{"formula": "MgCrF6", "sg": "P312", "case": "point defect V_F (q = 0), 24-atom cell, from the pure elements", "xc": "DFT (PBEsol)", "formation energy [eV]": 2.99}
{"formula": "Pd7ZnSb2As2", "sg": "I4/mmm", "case": "(100)-oriented surface, 8.0 Å film", "xc": "SevenNet-0 (machine-learned potential)", "surface energy [J m-2]": 0.76}
{"formula": "Ag2CuPTe4", "sg": "I-4", "case": "point defect Au_Cu, 1 in 4", "xc": "hybrid DFT (HSE06)", "calculated widest band gap in the vicinity of the Fermi level [eV]": 0.598, "calculated energy gap between occupied and unoccupied states [eV]": 0.598}
{"formula": "NiAgCuAl4", "sg": "Pm", "xc": "SevenNet-0 (machine-learned potential)", "S-wave velocity of the polycrystalline material [km s⁻¹]": 1.845, "elastic-constant Debye temperature T_D [K]": 253.7}
{"formula": "Bi2O2S", "sg": "Pnnm", "case": "(100)-oriented surface, 3.8 Å film", "xc": "DFT-LDA", "valence band maximum below the vacuum level [eV]": 5.25}
{"formula": "HfSnPtS6", "case": "point defect Sb_Pt in a sheet, 1 in 4", "xc": "WC", "remark": "doubtful", "WF [eV]": 5.80}
{"formula": "In4Ga3As2Sb5", "sg": "P1", "case": "point defect As_Ga (q = 0) (next to 6 Sb), 28-atom cell, from the pure elements", "xc": "DFT (PBEsol)", "formation energy [eV]": 0.13}
{"formula": "SrMg2In6", "sg": "Immm", "xc": "hybrid DFT (HSE06)", "electronic density of states near the Fermi level (within about 0.2 eV) [states/eV per atom]": 0.299}
{"formula": "GaAl3PAs3", "sg": "P3m1", "case": "Sb substituting for P, 1 in 4", "xc": "MACE-MPA-0 (machine-learned potential)", "substitutional energy [eV]": 1.00}
{"formula": "ScTeSe", "sg": "Cmcm", "case": "(010)-oriented surface, 14.5 Å film", "xc": "hybrid DFT (HSE06)", "remark": "doubtful: it includes the strain energy of another functional's geometry", "surface energy [J m-2]": 0.64}
{"formula": "YNi2CuGa4", "sg": "R-3m", "case": "(11-20)-oriented surface, 8.1 Å film", "xc": "hybrid DFT (HSE06)", "remark": "doubtful", "electronic density of states near the Fermi level (within about 0.2 eV) [states/eV per atom]": 0.291}
{"formula": "ordered PbSnSe0.5Te1.5", "sg": "C2/m", "case": "(010)-oriented surface, 4.4 Å film", "xc": "DFT (r2SCAN)", "surface energy [J m-2]": 0.18}
{"formula": "Hf2CoAu", "sg": "P21/m", "case": "(010)-oriented surface, 6.2 Å film", "xc": "hybrid DFT (HSE06)", "remark": "doubtful: it includes the strain energy of another functional's geometry", "surface energy [J m-2]": 2.08}
{"formula": "Ni3Ag6In2", "sg": "C2/m", "xc": "hybrid DFT (HSE06)", "electronic density of states near the Fermi level (within about 0.4 eV) [states/eV per atom]": 0.336}
{"formula": "YPdZn", "sg": "P31m", "xc": "hybrid DFT (HSE06)", "electronic density of states near the Fermi level (within about 0.4 eV) [states/eV per atom]": 0.554}
{"formula": "AcZn2PN4", "sg": "I-42m", "case": "neutral N vacancy, 32-atom cell, from the pure elements", "xc": "N12", "remark": "doubtful: it includes the strain energy of another functional's geometry", "formation energy [eV]": 3.10}
{"formula": "SnW2MoS8", "sg": "P-6m2", "xc": "HSE06+D3(BJ)", "calculated widest band gap in the vicinity of the Fermi level [eV]": 0.490, "calculated energy gap between occupied and unoccupied states [eV]": 0.490}
{"formula": "Sr5BiAs2", "sg": "Fmmm", "xc": "r2SCAN+rVV10", "electronic density of states near the Fermi level (within about 0.4 eV) [states/eV per atom]": 0.290}
{"formula": "CoMoAs2", "sg": "P63/mmc", "case": "(10-10)-oriented surface, 5.9 Å film", "xc": "r2SCAN+rVV10", "electronic density of states near the Fermi level (within about 0.2 eV) [states/eV per atom]": 0.741}
{"formula": "InGa4NAs4", "sg": "R3m", "case": "Cd substituting for Ga (site 1 of 4), 1 in 16", "xc": "hybrid DFT (HSE06)", "remark": "doubtful", "net spin magnetic moment per cell [Bohr magnetons]": 0.250, "maximum site-projected spin moment [Bohr magnetons]": 0.018}
{"formula": "BaGa2O4", "sg": "Ama2", "xc": "DFT (PBEsol)", "unit-cell edge length a [Å]": 8.827, "cell parameter along the b axis [Å]": 9.272, "lattice constant c [Å]": 5.338}
{"formula": "wolframite-type ScTaO4", "case": "point defect Pb_Sc, 1 in 4", "xc": "hybrid DFT (HSE06)", "remark": "doubtful: it includes the strain energy of another functional's geometry", "substitutional energy [eV]": 8.56}
{"formula": "ordered Sn0.5Ge3.5C", "sg": "I-4m2", "case": "(100)-oriented surface, 5.6 Å film", "xc": "hybrid DFT (HSE06)", "remark": "doubtful: the cells may differ in a second way, such as a distortion that only some of them made, so their differences needn't come from the stated change", "WF [eV]": 4.88}
{"formula": "WHfTe4", "sg": "Cm", "xc": "hybrid DFT (HSE06)", "electronic density of states near the Fermi level (within about 0.4 eV) [states/eV per atom]": 0.495}